DFT results

Nb2PtZn3 (space group P63/mmc)
functional: DFT (r2SCAN)
absorption cross section per particle volume (C_abs/V) for a small sphere immersed in water, 400 to 700 nm: 15 μm²/μm³
absorption cross section per particle volume (C_abs/V) for a small sphere immersed in water, 700 to 1350 nm: 4.2 μm²/μm³

Y3P2S (space group P-3m1)
functional: DFT (r2SCAN)
volume: 22.4 A^3/atom

RbGa2I8 (space group C2/m)
functional: r2SCAN+rVV10
mean net atomic charge of Rb from Bader analysis: 0.86 e
mean net atomic charge of Ga from Bader analysis: 1.04 e
mean net atomic charge of I from Bader analysis: -0.37 e

Sr3Sn2Si2 (space group Immm)
functional: DFT (r2SCAN)
lightness in the CIE L*a*b* color space: 64
CIELAB a*: 1
color parameter b*: -12
C*ab: 12

VPtGe (space group P21/m)
functional: DFT (r2SCAN)
remark: With all its spins parallel, the crystal lies 104 meV per spin above this order in r2SCAN, which is far less than in the model. So its spins don't follow the model, and none of these values can be relied on
average on-site plus induced spin moment μs per V: 1.51 μB

KCaMoF6 (space group P-31c)
functional: r2SCAN+U
average on-site plus induced spin moment μs per Mo: 3 μB

TiCuGa (space group P63/mmc)
functional: DFT (r2SCAN)
stiffness matrix element C11: 273 GPa
stiffness matrix element C12: 91.6 GPa
stiffness matrix element C13: 78.5 GPa
stiffness matrix element C33: 194 GPa
stiffness matrix element C44: 81.5 GPa

Sr6Au5P (space group Immm)
functional: DFT (r2SCAN)
lightness in the CIE L*a*b* color space: 72
CIELAB a*: -1
color parameter b*: 12
C*ab: 12

K2SrPaS4 (space group P2/m)
functional: r2SCAN+rVV10 shifted to the HSE06 gap
refractive index (589 nm, 33° from c): 2.06
index of refraction along b at a wavelength of 589 nm: 2.17
refractive index at 589 nm for light polarized at 14° to a: 2.28

CsCdScF6 (space group Imma)
functional: DFT (r2SCAN)
energy separation between the two highest valence bands: 0.38 eV

Pt9Ga2Sn (space group P4/mmm)
functional: DFT (r2SCAN)
lightness in the CIE L*a*b* color space: 84
CIELAB a*: -1
color parameter b*: 1
C*ab: 2

Th2Zn2In (space group Cmmm)
functional: DFT (r2SCAN)
ΔHf: -0.37 eV per atom